First-principles data

- a single Hf adatom on Mo(211): DFT-PBEsol (remark: the same calculation in r2SCAN+rVV10 missed its lab check on metal adatoms) energy of adsorption from the free atom (negative for stable adsorption) -7.327 eV
- gas-phase dissociative electron attachment e⁻ + TeMePh → TePh + CH3⁻: CCSD(T)//ωB97X-D3(BJ) (remark: not checked against measurements) thermodynamic energy threshold E$_{thr}$ at 0 K 2.10 eV
- gaseous Mn(OH)(acac), name: (acetylacetonato)(hydroxo)manganese: ωB97X-D3(BJ) shortest Mn–O bond length (central atom to ligand) 1.855 Å, maximum centre-to-ligand Mn–O distance 2.024 Å, smallest O–Mn–O valence angle 90 deg, largest O–Mn–O bond angle 139 deg
- Al$_2$Pt (space group Fm-3m, cubic), zinc-on-platinum substitution (ZnPt): PBEsol on r2SCAN geometries (remark: not checked against measurements) Zn impurity formation energy, referenced to bulk Zn and bulk Pt 2.39 eV
- a-InGaZnO (In:Ga:Zn = 1:1:4), O atom (bonded to 2 In and 2 Zn; 3.35 Å from the defect) at an O vacancy (charge 0; the missing O was bonded to 1 In, 1 Ga and 2 Zn; nearest metals Ga at 1.6 Å, Zn at 1.7 Å, In at 2.1 Å, Zn at 2.6 Å and Ga at 3.3 Å): DFT (r2SCAN) (remark: not checked against measurements; a learned potential made the glass; with the core hole its sign may differ) initial-state ΔBE(O 1s) vs. the O mean in the defect-free film -0.10 eV, O 1s binding energy shift in the initial-state approximation, relative to the same atom without the defect -0.09 eV
- α-cristobalite SiO$_2$(101) with 4.9 Q³ silanols/nm², C atom (in C7H12HfNO2; bonded to H, 2 C and Hf; one of 5 alike) of the adsorbed product of the step O-Hf(C5H5)(NMe2)2* + H2O2 → O-Hf(C5H5)(NMe2)(OOH)* + HNMe2 (earlier: HfCp(NMe2)3 binds at O-H and loses NMe2 as HNMe2), surface coverage 0.61 nm⁻²: PBEsol ΔSCF on r2SCAN+rVV10 geometries (remark: not checked against measurements; the product may have lower forms) C 1s chemical shift ΔE$_b$ against C with H, 2 C and Hf neighbours in HfCp(NMe2)3 vapour 0.03 eV
- the reaction SiHCl3* → SiCl3* + H* on Si-terminated IrSi(011) (axes b < a < c) precovered with 2.5 CH2CHCH2 per nm², 1.57 nm² cell: harmonic transition-state theory on RPBE//rev-vdW-DF2 (remark: the saddle has no imaginary mode on a rigid slab; may be too fast, as any rise to the separated fragments isn't counted) log10 γ (reaction probability per gas-phase collision with the surface, no blocking by the layer, 300 °C) -17.9
- the reaction Ti(CH3)2Cp2* + H* → Ti(CH3)2(Cp)* + CpH* on Si-terminated C49-TiSi2(021) (axes a < c < b): RPBE//rev-vdW-DF2 (remark: this method puts whole depositions too far uphill) reaction energy with each species adsorbed separately 0.38 eV
- amorphous gallium zinc oxide with an atomic Ga:Zn ratio of 1:1, O atom (bonded to 1 Ga and 2 Zn; 3.78 Å from the defect) at interstitial H (charge +1; as a hydroxyl; nearest metals Zn at 2.2 Å, Zn at 2.5 Å, Ga at 2.7 Å, Zn at 2.7 Å and Ga at 2.8 Å): HSE06 on r2SCAN geometries (remark: such values missed their lab check; a learned potential made the glass; includes a lasting rearrangement of the glass; the sign means little, as η is near 1) ¹⁷O quadrupole coupling constant (C_Q) -4.96 MHz
- InGaZnO$_4$ (amorphous, 6.9 surface OH per nm²), Ti atom (in C6H15O3Ti; bonded to 3 O, and to 2 O of the surface) of the adsorbed product of the step O-Ti(OiPr)3* + H2O → O-Ti(OH)(OiPr)2* + iPrOH (earlier: Ti(OiPr)4 binds at O-H and loses OiPr as iPrOH), surface coverage 0.86 nm⁻²: PBEsol ΔSCF on r2SCAN+rVV10 geometries (remark: its lab check passed, but had no case like this; one small patch, and a learned potential made the glass; the surface is metastable, as it has a lower form; its calibration, in a metal, may not carry over; the product may have lower forms; less sure for a transition metal in a compound) Ti 2p3/2 BE (vs. E$_{vac}$ of the adsorbate-free surface, one-point calibration to experiment) 461.82 eV
- reaction Cu(Me-amd)* → Cu* + Me-amd* on Al-terminated θ-CuAl2(001) precovered with 2.7 CH3CH(CH2)CH3 per nm², 1.46 nm² cell, Me-amd: N,N'-dimethylacetamidinate: rev-vdW-DF2 (remark: this method missed its lab check on clean surfaces' barriers; the surface itself rearranges; the saddle has no imaginary mode on a rigid slab; the search may have missed a lower arrangement of the layer) forward activation barrier from the adsorbed reactant 0.07 eV
- Sb at the coincidence interface of Mo(110) with Ru(0001), one solute atom per 1.05 nm², matched at 15:16 surface cells, rotated by 24.7°, Ru strained by 3% and 0.9%: DFT-PBEsol (remark: the same calculation in r2SCAN missed its lab check; an idealized interface, with no sites tried inside the Ru) Rice-Wang ΔW$_{sep}$ per solute, solute retained on the cleaved Mo surface (< 0 embrittling) -2.13 eV
- N(Si)2 dangling-bond defect near the interfaces of Si$_3$N$_4$ with the polar faces of Al$_{0.25}$Ga$_{0.75}$N, 4.8 Å into the amorphous Si3N4 from interface 2, the N face, (000-1), of Al0.25Ga0.75N against Si3N4, total charge +1, reaction: N-H + H on an anion → bare N + H2: HISS (remark: one path at one site in one model; the path dips below its start; not checked against measurements) initial-state energy relative to an isolated neutral dangling bond, gas-phase H$_2$ and a hole at the valence-band maximum of Al$_{0.25}$Ga$_{0.75}$N -5.46 eV
- La/V-codoped HfO$_2$ in the antipolar Pbca phase, 3.12 cation% La and 3.12 cation% V, cell and ions relaxed to zero stress, single Hf$_{30}$LaVO$_{64}$ SQS cell: r2SCAN+rVV10 (remark: not checked against measurements) shortest pseudocubic lattice parameter 5.002 Å, b$_{pc}$ (a$_{pc}$ ≤ b$_{pc}$ ≤ c$_{pc}$) 5.060 Å, long-axis lattice parameter of the pseudocubic cell 5.224 Å
- CH$_3$CH(ads) on NiAl(100) with Al termination: r2SCAN+rVV10//rev-vdW-DF2 (remark: the same calculation in rev-vdW-DF2 missed its lab check) ΔE$_f$ [CH$_4$(g)/H$_2$(g) reference] 0.96 eV
- a-InGaZnO (In:Ga:Zn = 1:2:1), O atom (bonded to 1 In, 1 Ga and 1 Zn; 3.68 Å from the defect) at an O vacancy holding two H (charge 0; as two H on metals; the missing O was bonded to 2 Ga and 1 Zn; nearest metals Ga at 1.7 Å, Zn at 2.6 Å, Ga at 2.6 Å, Ga at 3.1 Å and Ga at 3.1 Å): HSE06 on r2SCAN geometries (remark: such values missed their lab check; a learned potential made the glass; includes a lasting rearrangement of the glass) ¹⁷O quadrupole coupling constant (C_Q) 6.47 MHz
- In monomer at an A step (square microfacet) on Au(111): transition-state theory on RPBE with r2SCAN+rVV10's prefactor (remark: the same calculation in r2SCAN+rVV10 missed its lab check on barriers; the prefactor is assumed, and may be tenfold off; only a scale, as the barrier is under 3 kT) per-path rate constant for interlayer exchange down the step at 250 °C 1.1e+11 s⁻¹, per-path rate constant for interlayer exchange down the step at 400 °C 1.8e+11 s⁻¹
- a-InGaZnO (In:Ga:Zn = 10:1:1), O atom (bonded to 3 In and 1 Zn; 3.11 Å from the defect) at an O vacancy (charge 0; the missing O was bonded to 2 In and 1 Ga; nearest metals In at 1.7 Å, Ga at 1.8 Å, In at 2.6 Å, Zn at 3.7 Å and Ga at 3.8 Å): LAK on r2SCAN geometries (remark: such values missed their lab check; a learned potential made the glass; the sign means little, as η is near 1) ¹⁷O quadrupole coupling constant (C_Q) 2.57 MHz
- CNb (space group Fm-3m, cubic), vacancy-mediated vanadium diffusion, on the Nb sublattice, in a pair with one Nb vacancy: optB86b-vdW on r2SCAN geometries (remark: not checked against measurements; activation energies built on it missed their lab check) barrier to long-range 3D migration 4.64 eV, peak energy of the highest impurity–vacancy exchange step, measured from the most strongly bound impurity–vacancy pair 3.81 eV
- 4H-CSi (space group P6$_3$mc, hexagonal), pair made of a magnesium-on-silicon substitution and the carbon self-interstitial (Mg$_\text{Si}$–C$_\text{i}$), 4H polytype, charge +1, Cs symmetry, local vibrational mode: the 2nd highest of 8: PBEsol at r2SCAN's lattice (remark: may lie within the host's longitudinal optical band) harmonic frequency 971 1/cm
- a-InGaZnO (In:Ga:Zn = 2:1:3), hydroxyl's O at interstitial H (charge +1): LAK on r2SCAN geometries (remark: such values missed their lab check; a learned potential made the glass; some sites include a lasting rearrangement of the glass) ¹⁷O NMR quadrupolar coupling magnitude abs(C_Q), averaged over 29 sites 5.37 MHz, ¹⁷O C_Q magnitude (min of 29 sites) 3.10 MHz, largest absolute ¹⁷O quadrupole coupling constant C_Q among 29 sites 7.13 MHz, standard deviation (1σ) of the magnitude of the ¹⁷O quadrupolar coupling constant C_Q over 29 sites 1.01 MHz, mean absolute ¹⁷O NQCC (C_Q) for the 8 sites with a first coordination shell of 2 In and 1 Zn 5.38 MHz, ⟨abs(C_Q)⟩ of ¹⁷O over 3 sites bonded to 3 In 5.80 MHz
- bond scission in RhCl(PF3)2* to give RhCl(PF3)* and PF3* on Rh(111) with a pre-existing CO adlayer of density 7.6 nm⁻², 1.57 nm² cell: rev-vdW-DF2 (remark: this method missed its lab check on clean surfaces' barriers; the barrier may be too high, as the path starts above the reactants' lowest state; an earlier saddle may be higher) forward activation barrier from the adsorbed reactant 0.43 eV, E$_{TS}$ relative to the gas-phase reactant -2.13 eV, coverage-induced shift of the transition-state energy from its clean-surface value, both relative to the gas phase 1.07 eV
- baddeleyite-type HfO$_2$, pair made of a tin-on-hafnium substitution and the oxygen self-interstitial (Sn$_\text{Hf}$–O$_\text{i}$), charge +1, spin 1/2, about C1 symmetry, nucleus: O with 1 O at 1.37 Å, 2 Hf at 2.16 to 2.26 Å and 1 Sn at 2.40 Å, 1.37 Å from the atom with the most spin: hybrid DFT (HSE06) ¹⁷O A-tensor eigenvalue of smallest magnitude 9.91 MHz, intermediate-magnitude principal value of the ¹⁷O hyperfine tensor 15.6 MHz, ¹⁷O HFC principal value A$_{ii}$ (greatest in magnitude) -81.2 MHz, A$_{iso}$^core(¹⁷O) 23.0 MHz
- SiH$_2$CH$_3$ on NbSi$_2$(10-12) with Si termination and an Cl precoverage of 9.1 per nm², slab area 1.53 × 10⁻¹⁴ cm² per cell: rev-vdW-DF2 (remark: the surface itself rearranges; the layer rearranges into a higher form than its reference, and a lower one may exist; the layer has a lower arrangement that the search missed; the search may have missed a lower arrangement of the layer; may include a further rebuilding of the surface) q$_{Bader}$(ads) 0.25 e, ΔΦ (after minus before adsorption) -0.11 eV, largest harmonic frequency of the adsorbed species 3043 1/cm